Simulation summary

- CaCoC2 [Cc]: DFT-r2SCAN Ca 3d partial density of states at the Fermi level per eV per Ca atom 0.029, Co 3d partial density of states at the Fermi level per eV per Co atom 0.18, C 2p partial density of states at the Fermi level per eV per C atom 0.016